Q: What does LAK on r2SCAN geometries give for a Ga atom (neighbours O at 1.82, 1.85 and 1.86 Å; nearest metal Ga at 2.90 Å; 2.0 Å from the defect) with the most spin in its sphere at an O vacancy (charge +1; the missing O was bonded to 2 Ga and 1 Zn; nearest metals Ga at 1.8 Å, Ga at 2.0 Å, Zn at 2.6 Å, Zn at 3.0 Å and Zn at 3.4 Å) in a-Ga-Zn-O (cation ratio Ga:Zn = 1:5) (remark: a learned potential made the glass; this form is never the stable one in HSE06)?
A: The atomic s spin population ρs in the PAW sphere is 0.042 electrons, the on-site p spin magnetisation within the PAW radius is 0.070 electrons and the nd↑ − nd↓ in the atom's PAW sphere is 0.012 electrons.